DFT results

At the r²SCAN+rVV10 level, Bi4In2S9 (space group P-3c1) shows a formation energy of -0.5 eV per atom.